Simulation summary

At the r²SCAN+rVV10 level, Pm-3m CoGa(110) on F-43m GaN(110) (remark: this method failed a lab check: work of separation) shows an interface separation energy of 1.72 J/m^2.

At the r²SCAN+rVV10 with HSE06 band edges level, the 2D heterostructure WSi2N4/PtTe2 shows a ΔEc (WSi2N4 relative to PtTe2) of 0.866 eV.

According to r²SCAN+rVV10, Fm-3m PbS(100) on P4/nmm LaSF(001), fit 2 has an interface separation energy of 0.400 J/m^2, a shortest nearest-neighbour distance across the interface of 3.29 Å and an interface dipole of -0.727 eV.

According to r²SCAN+rVV10, tetragonal AgIn5Se8(001)/cubic Ge(110), lattice match 2 has an interface separation energy of 0.802 J/m^2, a shortest nearest-neighbour distance across the interface of 2.39 Å and an interface dipole of 0.948 eV.

According to r²SCAN with HSE06 band edges, the AlAs(110)–Bi interface (remark: this method failed a lab check: a barrier's change between two contacts on one III–V crystal; this method failed a lab check: a barrier's change between two nitrides or other such compounds on Si or Ge) has a Schottky barrier height for electrons of 1.01 eV and a Schottky barrier height for holes of 0.978 eV.

At the r²SCAN+rVV10 level, cubic NbN(100)/cubic SrSe(100) (remark: this method failed a lab check: work of separation) shows an interface separation energy of 0.765 J/m^2.

According to r²SCAN+rVV10, the 2D heterostructure GaS/BiOI has an Eb of 11.8 meV/Å², a vertical distance between the layers of 3.61 Å and an interface dipole of 0.0115 eV.

At the r²SCAN+rVV10 level, hexagonal Zr5Si3(10-10)/cubic FeCo(110) shows an interface separation energy of 4.19 J/m^2, a shortest nearest-neighbour distance across the interface of 2.42 Å and a Φ(Zr5Si3) − Φ(FeCo) of -0.592 eV.

According to r²SCAN+rVV10, hexagonal YSi2(10-10)/orthorhombic CaCl2(100) (remark: this method failed a lab check: work of separation) has an interface separation energy of 0.343 J/m^2.

At the r²SCAN level, hexagonal La10Si8O3 (P6/mmm) shows a crystallographic density Dx of 5.65 g/cm^3, a formation energy with respect to competing phases of 8 meV per atom, a crystal binding energy relative to isolated atoms of 5.54 eV per atom and a total density of states (TDOS) at EF of 0.50 per eV per atom.

According to r²SCAN, the interface between molybdenum and lead has an interface energy of 1.40 J/m^2 and an ideal work of adhesion of 1.94 J/m^2.

According to r²SCAN+rVV10 with HSE06 band edges, cubic BaSe(100)/rhombohedral NaScO2(10-14) has a ΔEv (BaSe relative to NaScO2) of 1.75 eV and a ΔEc (BaSe relative to NaScO2) of -1.37 eV.

At the r²SCAN level, tetragonal dihafnium silicide (I4/mcm) shows a bulk modulus K of 148 GPa.

At the r²SCAN level, PbW on amorphous ZrO2 (remark: a learned potential made the glass; this method failed a lab check: effective work function on HfO₂) shows an effective workfunction Φ_eff of 4.21 eV.

According to r²SCAN+rVV10, I4/mmm In(110) on P6/mmm LaZn5(10-10) has an interface separation energy of 1.90 J/m^2, a shortest nearest-neighbour distance across the interface of 2.60 Å and a Φ(In) − Φ(LaZn5) of 0.0821 eV.

At the HSE06+SOC level, In0.6875Al0.3125As/GaSb on InAs(001) shows a ΔEc (GaSb relative to In0.6875Al0.3125As) of 0.513 eV, a ΔEv (In0.6875Al0.3125As relative to GaSb) of -0.652 eV, a calculated bandgap of In0.6875Al0.3125As of 0.749 eV and a calculated bandgap of GaSb of 0.610 eV.